ZnGaInO4 (space group P2/m), pair made of an indium vacancy and a hafnium atom occupying an indium lattice site, ordered rows of Ga and Zn, defect charge -1, electron spin 1/2, sites: In (6 O neighbours, avg. 2.19 Å) and In (6 O neighbours, avg. 2.19 Å), symmetry ≈ C1 / PBEsol on HSE06 geometries / spin population summed over all Ga atoms 0.00 electrons / spin population summed over all Hf atoms 0.00 electrons / spin population summed over all In atoms -0.01 electrons / spin population summed over all O atoms 0.95 electrons / spin population summed over all Zn atoms 0.06 electrons
GaN, pair made of a gallium vacancy and an oxygen atom occupying a nitrogen lattice site, charge state -1, total spin 1/2, approximate point group C1 / DD-PBE0 on HSE06 geometries / spin population summed over all Ga atoms -0.01 electrons / spin population summed over all N atoms 1.01 electrons / spin population summed over all O atoms 0.00 electrons
monoclinic Ga2O3, gallium vacancy, Q = -1, S = 1, Ga site, CN = 4, ⟨Ga–O⟩ = 1.84 Å, ~C_2h / PBEsol on HSE06 geometries / spin population summed over all Ga atoms -0.03 electrons / spin population summed over all O atoms 2.03 electrons